Relaxed structures from a DFT study of N on C's site at the Si core of the Frank partial of vacancy type in SiC (P63mc)

They can include metastable forms and reference structures, such as a clean host or a free molecule. Learned potentials proposed many of the starting structures, and made any amorphous part.

The defect in the dipole's cell (C359NSi360, net moment 1 μB), relaxed in r2SCAN:
720
Lattice="15.9459 -19.0004 0.0069 16.0182 19.0004 0.1043 0 0 12.3107" pbc="T T T"
Si 19.473 -8.433 0.047
C 14.195 -6.488 0.048
C 21.252 -8.994 0.051
C 19.48 -6.543 0.068
Si 15.981 -5.93 0.064
Si 21.235 -5.863 0.072
C 16.029 -4.059 0.098
C 21.25 -3.993 0.088
C 10.709 -3.708 0.064
Si 17.791 -3.438 0.101
Si 12.548 -3.336 0.098
C 17.869 -1.565 0.134
Si 16.127 -0.936 0.148
Si 21.343 -0.918 0.126
C 8.989 2.865 0.117
C 19.499 3.407 0.136
Si 10.733 3.747 0.15
Si 21.252 3.99 0.129
Si 16.03 4.058 0.142
C 10.689 5.605 0.113
Si 7.117 5.748 0.065
C 21.276 5.846 0.1
C 16.01 5.93 0.116
Si 12.457 6.376 0.115
Si 17.771 6.57 0.108
C 7.127 7.656 0.064
C 12.468 8.254 0.094
C 17.769 8.462 0.088
Si 10.659 8.684 0.086
Si 15.992 9.078 0.088
C 10.663 10.566 0.067
C 12.691 -1.511 0.178
Si 10.979 -0.87 0.23
C 16.121 0.929 0.176
N 21.195 0.903 0.206
Si 14.385 1.551 0.197
Si 19.503 1.551 0.174
C 14.293 3.41 0.155
C 11.043 0.918 0.288
Si 9.222 1.024 0.395
Si 6.354 0.231 1.223
C 4.492 -0.357 1.348
C 7.998 -3.318 1.406
C 2.628 -2.902 1.449
Si 4.456 -2.306 1.42
Si 0.79 0.324 1.433
C 25.289 0.459 1.449
C 16.784 -16.752 1.475
C 18.618 -14.199 1.521
C 13.235 -14.036 1.507
Si 15.032 -13.487 1.517
Si 20.406 -13.517 1.548
C 15.042 -11.568 1.544
C 9.729 -11.102 1.522
Si 13.286 -10.822 1.538
C 7.944 -8.389 1.503
Si 11.513 -8.148 1.539
C 6.164 -5.675 1.477
Si 7.969 -5.225 1.463
Si 27.198 0.527 1.527
C 6.349 2.286 1.479
Si 2.664 2.878 1.472
C 20.402 -11.586 1.574
Si 18.608 -10.995 1.561
C 18.598 -9.094 1.58
C 13.266 -8.93 1.555
C 23.924 -8.745 1.601
Si 16.83 -8.455 1.576
Si 22.118 -8.303 1.595
C 16.845 -6.565 1.6
C 22.117 -6.433 1.607
C 11.519 -6.265 1.556
Si 18.61 -5.934 1.61
Si 13.338 -5.832 1.589
Si 23.865 -5.705 1.601
C 18.647 -4.058 1.634
C 13.397 -3.983 1.633
C 23.84 -3.883 1.6
Si 15.181 -3.418 1.642
Si 20.397 -3.398 1.631
Si 9.816 -3.011 1.607
Si 25.493 -2.965 1.595
C 29.111 -2.933 1.578
Si 24.226 -1.082 1.572
C 30.897 -0.306 1.552
C 27.371 2.521 1.579
Si 29.19 3.026 1.586
Si 8.038 3.308 1.63
Si 23.882 3.789 1.586
C 8.029 5.219 1.617
C 23.93 5.639 1.601
C 18.643 5.927 1.647
Si 25.753 5.998 1.61
Si 9.777 6.098 1.644
Si 20.418 6.504 1.639
C 9.797 7.983 1.627
Si 7.982 8.376 1.605
C 15.123 8.423 1.631
C 20.418 8.387 1.62
Si 23.994 8.721 1.612
Si 13.329 8.943 1.629
Si 18.656 9.076 1.623
C 13.319 10.843 1.609
C 18.642 10.974 1.606
Si 11.51 11.302 1.604
Si 22.202 11.414 1.603
Si 16.858 11.633 1.605
C 11.496 13.217 1.593
C 16.841 13.555 1.587
Si 13.218 14.09 1.587
Si 18.639 14.173 1.579
Si 14.973 16.756 1.564
C 15.276 -1.554 1.686
C 20.492 -1.524 1.659
Si 13.548 -0.915 1.715
Si 18.724 -0.939 1.676
C 13.567 0.926 1.746
C 18.704 0.926 1.708
Si 16.957 1.563 1.708
C 11.679 3.322 1.7
C 22.089 3.33 1.653
C 16.897 3.438 1.681
Si 13.409 3.991 1.689
Si 18.643 4.052 1.677
C 13.372 5.842 1.658
Si 15.125 6.537 1.652
C 9.95 -1.179 1.798
Si 11.827 1.507 1.801
Si 22.228 1.483 1.775
C 8.764 -0.069 2.043
C 7.282 -0.56 2.609
Si 7.179 -2.51 2.9
Si 3.566 0.306 2.921
C 14.045 -16.691 3.016
Si 15.875 -16.097 3.02
Si 8.847 -7.85 3.042
C 8.832 -5.95 3.019
Si 5.312 -4.948 3.009
C 5.345 -3.004 2.969
C 1.72 -0.324 2.961
Si 24.519 1.258 2.961
C 3.587 2.238 3.002
Si 5.404 2.909 3.027
C 15.915 -14.171 3.051
Si 17.714 -13.555 3.064
Si 12.384 -13.297 3.05
C 17.718 -11.635 3.093
C 12.384 -11.383 3.073
Si 15.943 -10.968 3.088
Si 21.264 -10.883 3.121
Si 10.637 -10.57 3.063
C 15.936 -9.072 3.108
C 21.252 -8.994 3.128
C 10.6 -8.678 3.072
Si 14.178 -8.366 3.1
Si 19.473 -8.433 3.125
Si 24.798 -8.037 3.141
C 14.196 -6.487 3.125
C 19.481 -6.543 3.145
C 24.799 -6.165 3.139
Si 15.981 -5.929 3.142
Si 21.235 -5.861 3.148
Si 10.66 -5.572 3.094
Si 26.521 -5.261 3.138
C 10.709 -3.708 3.142
Si 22.994 -3.312 3.143
C 26.491 -3.33 3.133
Si 28.163 -2.329 3.115
C 23.159 -1.418 3.13
C 28.08 -0.27 3.077
Si 29.968 0.355 3.093
C 24.704 3.093 3.113
Si 26.551 3.323 3.125
C 5.383 4.873 3.079
C 26.603 5.248 3.146
Si 7.117 5.748 3.143
Si 23.077 6.325 3.147
C 7.127 7.656 3.142
C 23.076 8.201 3.15
C 10.663 10.566 3.144
C 21.304 10.845 3.144
C 15.975 10.981 3.147
Si 14.175 11.554 3.145
Si 19.538 11.585 3.142
C 14.148 13.495 3.129
C 19.528 13.506 3.122
Si 15.929 14.188 3.123
C 15.904 16.117 3.105
Si 17.728 16.751 3.09
C 16.031 -4.058 3.175
C 21.252 -3.991 3.164
Si 17.794 -3.437 3.18
Si 12.548 -3.336 3.176
C 17.874 -1.563 3.212
Si 16.132 -0.936 3.225
Si 21.365 -0.909 3.21
C 16.13 0.93 3.25
C 8.989 2.865 3.195
C 14.295 3.41 3.231
C 19.492 3.418 3.215
Si 10.733 3.747 3.227
Si 21.253 3.972 3.202
Si 16.033 4.057 3.22
C 10.689 5.606 3.191
C 21.28 5.838 3.174
C 16.011 5.929 3.193
Si 12.457 6.376 3.192
Si 17.772 6.569 3.185
C 12.468 8.255 3.172
C 17.769 8.461 3.164
Si 10.659 8.684 3.163
Si 21.323 8.953 3.156
Si 15.992 9.078 3.166
C 12.691 -1.511 3.256
Si 10.979 -0.87 3.308
C 21.275 0.917 3.28
Si 14.391 1.551 3.273
Si 19.545 1.55 3.259
C 11.043 0.918 3.365
Si 9.222 1.024 3.472
Si 6.354 0.231 4.301
C 4.492 -0.357 4.426
Si 7.969 -5.225 4.54
C 7.998 -3.318 4.484
C 2.628 -2.902 4.527
Si 4.456 -2.306 4.498
Si 0.791 0.324 4.512
C 25.306 0.45 4.516
Si 2.665 2.878 4.55
C 16.785 -16.752 4.553
C 18.619 -14.199 4.599
C 13.236 -14.035 4.585
Si 15.033 -13.487 4.594
Si 20.407 -13.517 4.625
C 15.043 -11.568 4.621
C 9.731 -11.099 4.599
Si 18.608 -10.995 4.639
Si 13.286 -10.822 4.616
C 13.266 -8.929 4.632
C 7.945 -8.388 4.58
Si 11.513 -8.147 4.617
C 11.519 -6.265 4.633
C 6.164 -5.675 4.555
Si 24.235 -1.094 4.645
C 30.899 -0.306 4.633
Si 27.211 0.526 4.603
C 6.349 2.286 4.557
Si 14.973 16.756 4.643
C 20.402 -11.586 4.651
C 18.598 -9.094 4.657
C 23.924 -8.744 4.679
Si 16.83 -8.456 4.653
Si 22.118 -8.303 4.672
C 16.844 -6.566 4.678
C 22.117 -6.433 4.684
Si 18.61 -5.935 4.687
Si 13.339 -5.832 4.667
Si 23.866 -5.708 4.68
C 18.647 -4.061 4.712
C 13.398 -3.982 4.71
C 23.844 -3.89 4.68
Si 15.181 -3.418 4.72
Si 20.397 -3.401 4.712
Si 9.816 -3.011 4.684
Si 25.497 -2.972 4.677
C 29.111 -2.933 4.657
C 20.493 -1.54 4.741
C 27.374 2.522 4.657
Si 29.192 3.028 4.664
Si 8.038 3.308 4.708
C 22.097 3.351 4.745
Si 23.883 3.796 4.667
C 8.029 5.219 4.694
C 23.935 5.645 4.677
C 13.372 5.842 4.735
C 18.643 5.929 4.726
Si 25.756 6.002 4.687
Si 9.777 6.098 4.721
Si 15.126 6.537 4.729
Si 20.419 6.5 4.714
C 9.797 7.983 4.705
Si 7.982 8.376 4.683
C 15.123 8.423 4.708
C 20.419 8.385 4.697
Si 23.995 8.721 4.69
Si 13.329 8.943 4.707
Si 18.657 9.075 4.7
C 13.319 10.843 4.687
C 18.642 10.974 4.684
Si 11.51 11.302 4.681
Si 22.202 11.414 4.68
Si 16.858 11.633 4.683
C 11.495 13.218 4.671
C 16.841 13.555 4.665
Si 13.218 14.09 4.665
Si 18.638 14.173 4.657
C 15.278 -1.553 4.762
Si 13.55 -0.915 4.792
Si 18.735 -0.935 4.753
C 13.569 0.927 4.822
C 18.701 0.928 4.792
Si 16.963 1.563 4.788
C 11.68 3.322 4.777
C 16.897 3.438 4.76
Si 13.41 3.99 4.766
Si 18.643 4.053 4.753
C 9.949 -1.18 4.876
Si 11.828 1.507 4.878
Si 22.199 1.5 4.875
C 8.764 -0.069 5.121
C 7.282 -0.56 5.687
C 5.345 -3.004 6.047
Si 7.18 -2.511 5.978
C 1.719 -0.324 6.04
Si 3.566 0.306 5.999
Si 24.493 1.266 5.989
C 14.044 -16.691 6.094
Si 15.875 -16.097 6.098
C 15.915 -14.171 6.129
Si 17.713 -13.555 6.142
Si 12.384 -13.297 6.128
Si 10.637 -10.57 6.141
C 10.6 -8.678 6.15
Si 8.847 -7.85 6.119
C 8.832 -5.95 6.097
Si 5.312 -4.948 6.087
C 3.587 2.238 6.08
Si 5.404 2.909 6.105
C 17.718 -11.635 6.171
C 12.384 -11.383 6.151
Si 15.943 -10.968 6.166
Si 21.265 -10.883 6.199
C 15.936 -9.072 6.186
C 21.252 -8.994 6.206
Si 14.178 -8.366 6.178
Si 19.473 -8.433 6.202
Si 24.799 -8.038 6.22
C 14.196 -6.487 6.203
C 19.481 -6.545 6.223
C 24.8 -6.167 6.219
Si 15.981 -5.929 6.22
Si 21.236 -5.863 6.227
Si 10.66 -5.572 6.172
Si 26.521 -5.263 6.217
C 21.253 -3.997 6.244
C 10.709 -3.708 6.22
Si 22.993 -3.314 6.219
C 26.493 -3.334 6.214
Si 28.162 -2.33 6.194
C 23.158 -1.42 6.204
C 28.076 -0.27 6.156
Si 29.966 0.355 6.173
C 24.702 3.093 6.19
Si 26.548 3.323 6.203
C 5.383 4.873 6.157
C 26.604 5.248 6.223
Si 7.118 5.748 6.221
Si 23.077 6.326 6.223
C 7.127 7.656 6.219
C 23.077 8.202 6.227
C 12.468 8.254 6.25
C 17.769 8.462 6.242
Si 10.66 8.683 6.241
Si 21.322 8.953 6.233
Si 15.992 9.078 6.243
C 10.663 10.565 6.222
C 21.304 10.844 6.221
C 15.974 10.981 6.225
Si 14.174 11.554 6.222
Si 19.538 11.585 6.219
C 14.147 13.495 6.207
C 19.528 13.506 6.199
Si 15.929 14.188 6.201
C 15.903 16.117 6.183
Si 17.727 16.751 6.168
C 16.03 -4.058 6.253
Si 17.794 -3.437 6.256
Si 12.548 -3.336 6.253
C 17.873 -1.564 6.287
C 12.691 -1.511 6.333
Si 16.133 -0.935 6.302
Si 21.362 -0.91 6.287
C 16.125 0.93 6.327
Si 19.544 1.549 6.34
Si 14.389 1.551 6.349
C 8.989 2.865 6.272
C 14.294 3.41 6.309
C 19.494 3.42 6.293
Si 10.733 3.746 6.305
Si 21.254 3.98 6.284
Si 16.032 4.057 6.296
C 10.689 5.605 6.268
C 21.279 5.844 6.255
C 16.011 5.93 6.271
Si 12.458 6.376 6.27
Si 17.772 6.57 6.262
Si 10.98 -0.87 6.385
C 11.044 0.918 6.442
C 21.279 0.917 6.397
Si 9.223 1.024 6.549
Si 6.354 0.231 7.378
C 4.492 -0.357 7.503
C 16.784 -16.752 7.631
C 6.164 -5.676 7.633
Si 7.969 -5.225 7.618
C 7.998 -3.318 7.561
C 2.628 -2.902 7.604
Si 4.456 -2.306 7.576
Si 0.789 0.324 7.591
C 25.266 0.463 7.582
C 6.349 2.286 7.634
Si 2.664 2.878 7.628
C 18.618 -14.199 7.677
C 13.234 -14.037 7.663
Si 15.032 -13.488 7.672
Si 20.406 -13.517 7.703
C 15.042 -11.569 7.699
C 20.402 -11.586 7.729
C 9.731 -11.1 7.677
Si 18.608 -10.995 7.717
Si 13.286 -10.822 7.694
C 18.598 -9.095 7.735
C 13.266 -8.929 7.71
Si 16.829 -8.456 7.731
C 7.945 -8.388 7.658
Si 11.513 -8.148 7.695
C 11.519 -6.265 7.711
Si 13.338 -5.832 7.744
C 29.109 -2.932 7.736
Si 24.227 -1.095 7.719
C 30.895 -0.306 7.712
Si 27.189 0.53 7.676
C 27.368 2.521 7.734
Si 29.188 3.026 7.742
Si 23.88 3.795 7.745
C 16.841 13.555 7.743
Si 13.217 14.09 7.744
Si 18.638 14.173 7.734
Si 14.972 16.756 7.721
C 23.924 -8.745 7.757
Si 22.118 -8.303 7.751
C 16.844 -6.566 7.756
C 22.117 -6.434 7.764
Si 18.609 -5.936 7.764
Si 23.865 -5.708 7.759
C 18.645 -4.062 7.789
C 13.397 -3.982 7.788
C 23.843 -3.889 7.759
Si 15.181 -3.418 7.796
Si 20.395 -3.403 7.788
Si 9.816 -3.011 7.762
Si 25.495 -2.971 7.755
C 15.277 -1.553 7.839
C 20.488 -1.542 7.82
Si 18.73 -0.936 7.828
Si 8.038 3.308 7.785
C 16.894 3.439 7.837
C 22.093 3.355 7.832
Si 13.41 3.991 7.844
Si 18.641 4.055 7.827
C 8.029 5.219 7.772
C 23.933 5.643 7.753
C 13.372 5.842 7.813
C 18.642 5.93 7.804
Si 25.755 6.001 7.764
Si 9.777 6.098 7.799
Si 15.126 6.537 7.806
Si 20.418 6.503 7.792
C 9.797 7.983 7.782
Si 7.982 8.376 7.761
C 15.123 8.423 7.786
C 20.419 8.386 7.775
Si 23.994 8.721 7.767
Si 13.329 8.943 7.784
Si 18.657 9.075 7.778
C 13.319 10.842 7.765
C 18.642 10.974 7.762
Si 11.51 11.302 7.76
Si 22.202 11.414 7.758
Si 16.858 11.633 7.76
C 11.495 13.217 7.75
Si 13.549 -0.915 7.869
C 13.568 0.927 7.9
C 18.689 0.927 7.87
Si 16.955 1.563 7.863
C 11.679 3.322 7.855
C 9.95 -1.179 7.953
Si 11.828 1.507 7.955
Si 22.172 1.506 7.993
C 8.764 -0.069 8.198
C 7.282 -0.56 8.764
C 5.345 -3.004 9.125
Si 7.18 -2.51 9.055
C 1.719 -0.325 9.117
Si 3.566 0.306 9.076
Si 24.465 1.273 9.076
C 14.041 -16.691 9.172
Si 15.873 -16.098 9.176
C 15.914 -14.172 9.207
Si 17.713 -13.555 9.22
Si 12.382 -13.298 9.206
C 17.717 -11.635 9.249
C 12.383 -11.383 9.228
Si 15.942 -10.969 9.243
Si 10.636 -10.571 9.219
C 10.6 -8.679 9.228
Si 8.846 -7.851 9.197
C 8.832 -5.951 9.175
Si 10.66 -5.572 9.25
Si 5.312 -4.948 9.164
C 28.052 -0.268 9.235
C 3.587 2.238 9.158
Si 5.404 2.909 9.182
C 5.383 4.872 9.235
Si 17.727 16.751 9.246
Si 21.264 -10.883 9.276
C 15.936 -9.073 9.263
C 21.252 -8.994 9.284
Si 14.178 -8.366 9.256
Si 19.473 -8.433 9.28
Si 24.798 -8.037 9.299
C 14.195 -6.487 9.281
C 19.48 -6.544 9.301
C 24.798 -6.165 9.299
Si 15.981 -5.93 9.297
Si 21.235 -5.862 9.305
Si 26.52 -5.262 9.296
C 16.029 -4.059 9.33
C 21.25 -3.993 9.323
C 10.709 -3.708 9.297
Si 17.792 -3.438 9.332
Si 12.548 -3.336 9.331
Si 22.99 -3.311 9.296
C 26.488 -3.332 9.293
Si 28.156 -2.328 9.272
C 23.15 -1.417 9.281
Si 29.957 0.356 9.25
C 24.699 3.096 9.268
Si 26.543 3.322 9.281
C 26.602 5.247 9.3
C 10.689 5.605 9.346
Si 7.117 5.747 9.298
C 21.276 5.843 9.335
C 16.011 5.93 9.349
Si 23.076 6.323 9.301
Si 12.457 6.376 9.347
Si 17.771 6.57 9.34
C 7.127 7.656 9.297
C 23.076 8.2 9.305
C 12.468 8.254 9.327
C 17.769 8.462 9.321
Si 10.659 8.684 9.319
Si 21.322 8.953 9.31
Si 15.992 9.078 9.321
C 10.662 10.566 9.3
C 21.304 10.844 9.299
C 15.974 10.981 9.303
Si 14.174 11.554 9.3
Si 19.538 11.585 9.297
C 14.147 13.495 9.284
C 19.528 13.506 9.277
Si 15.929 14.188 9.279
C 15.903 16.117 9.261
C 17.87 -1.564 9.364
C 12.691 -1.51 9.411
Si 16.129 -0.935 9.379
Si 21.354 -0.912 9.36
C 16.123 0.93 9.406
Si 14.387 1.551 9.428
Si 19.521 1.551 9.415
C 8.989 2.865 9.35
C 14.293 3.41 9.387
C 19.487 3.42 9.37
Si 10.733 3.746 9.382
Si 21.245 3.981 9.363
Si 16.031 4.057 9.373
Si 10.98 -0.87 9.462
C 11.043 0.918 9.52
C 21.241 0.913 9.496
Si 9.222 1.024 9.627
Si 6.354 0.231 10.456
C 7.998 -3.318 10.639
C 4.493 -0.357 10.581
C 16.783 -16.753 10.708
C 13.233 -14.038 10.74
Si 15.031 -13.488 10.75
C 7.944 -8.389 10.736
C 6.164 -5.676 10.71
Si 7.969 -5.225 10.696
C 2.628 -2.902 10.682
Si 4.456 -2.306 10.653
Si 0.788 0.324 10.667
C 25.232 0.48 10.684
C 6.349 2.286 10.712
Si 2.664 2.878 10.705
C 18.618 -14.199 10.754
Si 20.406 -13.517 10.781
C 15.042 -11.569 10.777
C 20.401 -11.587 10.807
C 9.728 -11.103 10.754
Si 18.608 -10.995 10.795
Si 13.285 -10.823 10.771
C 18.598 -9.094 10.813
C 13.265 -8.93 10.788
C 23.924 -8.745 10.835
Si 16.829 -8.456 10.809
Si 22.118 -8.303 10.828
Si 11.513 -8.148 10.772
C 16.844 -6.566 10.833
C 22.117 -6.433 10.841
C 11.519 -6.265 10.789
Si 18.609 -5.935 10.842
Si 13.338 -5.832 10.822
Si 23.864 -5.704 10.838
C 23.839 -3.881 10.839
Si 9.816 -3.011 10.84
Si 25.492 -2.965 10.835
C 29.109 -2.932 10.812
Si 24.219 -1.087 10.796
C 30.893 -0.306 10.786
Si 27.169 0.534 10.762
C 27.365 2.52 10.812
Si 29.186 3.025 10.82
Si 23.88 3.785 10.827
C 8.029 5.219 10.85
C 23.928 5.636 10.832
Si 25.752 5.997 10.843
Si 7.982 8.376 10.838
Si 23.994 8.72 10.845
C 13.319 10.842 10.842
C 18.642 10.975 10.839
Si 11.51 11.302 10.837
Si 22.202 11.414 10.836
Si 16.858 11.633 10.838
C 11.496 13.217 10.827
C 16.841 13.555 10.82
Si 13.217 14.091 10.821
Si 18.639 14.173 10.812
Si 14.971 16.756 10.798
C 18.645 -4.06 10.867
C 13.397 -3.983 10.866
Si 15.18 -3.418 10.874
Si 20.394 -3.402 10.868
C 15.276 -1.553 10.918
C 20.484 -1.531 10.903
Si 13.548 -0.915 10.947
Si 18.718 -0.94 10.906
Si 16.946 1.563 10.944
Si 8.038 3.308 10.863
C 11.679 3.322 10.933
C 22.082 3.337 10.913
C 16.894 3.438 10.917
Si 13.409 3.991 10.922
Si 18.64 4.054 10.904
C 13.372 5.842 10.891
C 18.642 5.928 10.884
Si 9.777 6.098 10.877
Si 15.125 6.537 10.885
Si 20.416 6.505 10.87
C 9.797 7.983 10.86
C 15.123 8.423 10.864
C 20.418 8.388 10.853
Si 13.329 8.943 10.862
Si 18.656 9.076 10.856
C 9.95 -1.179 11.031
C 13.567 0.927 10.978
C 18.685 0.924 10.953
Si 11.827 1.507 11.034
Si 22.168 1.493 11.047
C 8.764 -0.069 11.276
C 7.282 -0.56 11.842
Si 7.18 -2.51 12.133
C 14.042 -16.691 12.249
Si 5.312 -4.948 12.242
C 5.345 -3.004 12.202
C 1.719 -0.325 12.194
Si 3.566 0.306 12.154
Si 24.427 1.266 12.221
C 3.587 2.238 12.235
Si 15.874 -16.098 12.253
C 15.914 -14.172 12.284
Si 17.713 -13.555 12.297
Si 12.381 -13.299 12.284
C 17.717 -11.635 12.326
C 12.383 -11.384 12.306
Si 15.942 -10.969 12.321
Si 10.635 -10.572 12.296
C 15.936 -9.072 12.341
C 10.599 -8.679 12.305
Si 14.178 -8.366 12.333
Si 8.846 -7.851 12.275
C 8.832 -5.951 12.252
Si 10.66 -5.572 12.327
Si 28.159 -2.328 12.348
C 28.063 -0.27 12.308
Si 29.96 0.356 12.325
Si 5.404 2.909 12.26
C 24.699 3.09 12.348
C 5.383 4.872 12.312
C 15.904 16.117 12.337
Si 17.727 16.751 12.323
Si 21.264 -10.883 12.354
Si 24.798 -8.037 12.375
C 24.799 -6.165 12.374
Si 26.521 -5.262 12.372
Si 22.985 -3.306 12.376
C 26.491 -3.332 12.368
C 23.136 -1.389 12.363
Si 26.541 3.318 12.358
C 26.6 5.244 12.379
Si 23.077 6.324 12.38
C 23.076 8.2 12.383
Si 21.322 8.953 12.389
C 21.304 10.844 12.377
C 15.974 10.981 12.38
Si 14.175 11.554 12.378
Si 19.538 11.585 12.375
C 14.148 13.495 12.362
C 19.528 13.506 12.355
Si 15.929 14.188 12.356
